First-principles data

r2SCAN+U predicts that As₂Mn₂O₇ [C2/m, monoclinic] has a formation energy of -1.75 eV/atom. r2SCAN+rVV10 gives CuInS₄Sn [Imma, orthorhombic] a shear modulus of 36 GPa and a Young's modulus of 94 GPa. r2SCAN+DMFT at 600 K with a fixed double counting predicts that Co₄Fe₃In [P4/mmm, tetragonal] has a magnetic ions' share of the states at the poorer edge of the gap by DMFT, taken as 0 if there is no gap or a wide band sets it of 0.00 % and a mean lasting moment of the Fe atoms by DMFT of 2.50 μB. r2SCAN meta-GGA gives AlTi₂ [P6₃/mmc, hexagonal] a formation energy of -0.34 eV/atom. r2SCAN meta-GGA predicts that MnRh [Pm-3m] has a bulk modulus of 174 GPa. r2SCAN meta-GGA predicts that Ti5VFe4 [P4/mmm] has a largest atomic moment of 1.81 μB, a magnetisation of 0.00 T, a size of the spin polarisation at Fermi level of 0.00 % and a lead of parallel spins over the best other order of -182 meV per magnetic atom. the RPA on formation and cohesion (on r2SCAN's orbitals) gives FeTi₃ [Fm-3m, cubic] a cohesive energy by the RPA of 4.41 eV per atom. PBEsol+DMFT at 600 K, paramagnetic predicts that Cu₅Li₂O₁₄Si₄ [P-1, triclinic] has a largest instantaneous local moment along one axis by DMFT of 0.96 μB and a paramagnet's largest lasting local moment along one axis by DMFT of 0.90 μB. r2SCAN meta-GGA predicts that SrTh3Bi4 [Cmmm] has a volume of 35.2 Å³/atom. PBEsol+DMFT at 600 K with a fixed double counting, paramagnetic predicts that Rh2FeGe [I4/mmm] has a paramagnet's gap by DMFT of 0.0 eV, a largest instantaneous local moment along one axis by DMFT of 2.96 μB and a paramagnet's largest lasting local moment along one axis by DMFT of 2.80 μB. r2SCAN meta-GGA gives CuPm(150) [Cmcm, orthorhombic] a work function of 2.94 eV. HSE06 hybrid DFT predicts that CdPb₃Se₄ [R-3m, rhombohedral] has a calculated least direct gap of 0.89 eV. G0W0 from r2SCAN gives LaMoN₃ [R3c, rhombohedral] a calculated excess of the least direct gap over the band gap by G0W0, before the exciton of 0.37 eV. r2SCAN meta-GGA predicts that the (112) surface of ZrMoN2 [Pnma] has a surface energy of 2.01 J/m2. r2SCAN+U gives Ba₄Mo₃O₁₀ [I4/mmm, tetragonal] a bulk modulus of 140 GPa. diffusion Monte Carlo on cohesion (with LDA's fixed nodes) gives antifluorite K₂Te a cohesive energy by diffusion Monte Carlo of 2.66 eV per atom. In the lab, it shows a cohesive energy of 2.52 eV per atom (heats of formation). r2SCAN+rVV10 gives chalcopyrite AgGaS₂ a magnetic moment of 0.00 μB/atom. r2SCAN meta-GGA predicts that Co₆GaY₁₂ [Im-3, cubic] has a bulk modulus of 52 GPa. r2SCAN meta-GGA predicts that B20 NiSi [P2₁3, cubic] has a formation energy of -0.37 eV/atom. When NiSi (Pnma) is measured, the formation enthalpy is -0.447 eV/atom (298 K). r2SCAN meta-GGA predicts that MoScSi(001) [Pnma, orthorhombic] has a work function of 3.69 eV. r2SCAN meta-GGA predicts that Au₂PdTi [Pmmn, orthorhombic] has a density of 14.10 g/cm³, an energy above competing phases of -4 meV/atom, a cohesive energy of 4.39 eV/atom and a states at Fermi level of 0.37 per eV per atom. r2SCAN meta-GGA predicts that SiSb [P-6m2] has a formation energy of 0.12 eV/atom. a photovoltaic cell's simulation (drift-diffusion, with G0W0's gap and AMSET on r2SCAN's bands) predicts that SSe₄Zn₅ [R3m, rhombohedral] (light: 450, lifetime: 1, gap: G0W0, bands: semilocal) has a cell efficiency under the laser at 450 nm of 57.5 %, an open-circuit voltage under the laser at 450 nm of 2.23 V, a short-circuit current per watt under the laser at 450 nm of 326 mA/W and a fill factor under the laser at 450 nm of 79 %. AFQMC on cohesion (against r2SCAN) gives BLiSi [F-43m, cubic] a correction by AFQMC to the cohesive energy of -0.03 eV per atom. the RPA on a reaction (on r2SCAN's orbitals) predicts that Ga₂Se₂Te [I4₁md, tetragonal] has an energy to give off solid Se by the RPA of 0.81 eV per Se atom. r2SCAN+U gives Bi₂Fe₄O₉ [Pbam, orthorhombic] a calculated least direct gap of 2.61 eV and a calculated band gap with spin-orbit coupling of 2.54 eV. Experimentally, Bi2Fe4O9 (Pbam) has a band gap of 2.1 eV (approximate value). Experimentally, Bi2Fe4O9 (Pbam) has a smallest direct gap of 2.8 eV (film, optical). r2SCAN+rVV10 predicts that BiMo₂O₁₀ [P2₁/m, monoclinic] (remark: the magnetic order is undecided) has a largest atomic moment of 0.30 μB, a magnetisation of 0.06 T and a lead of parallel spins over the best other order of 0.0 meV per magnetic atom. a learned potential, at 300 K with vibrations, on a structure that the potential relaxed and DFT didn't predicts that half-Heusler ZrIrAs [F-43m] has a volume at 300 K with vibrations by a learned potential of 18.92 Å³ per atom. r2SCAN meta-GGA gives CaN₂Zr [R-3m, rhombohedral] a bulk modulus of 175 GPa. HSE06 hybrid DFT gives Ag₃Na₃Sb₂ [R-3m, rhombohedral] a calculated least direct gap of 0.97 eV. r2SCAN meta-GGA predicts that SrZn₂ [Imma, orthorhombic] has a shear modulus of 16 GPa and a Young's modulus of 42 GPa. r2SCAN meta-GGA predicts that Mn₃Rh [Cmcm, orthorhombic] has a magnetic moment of 1.06 μB/atom.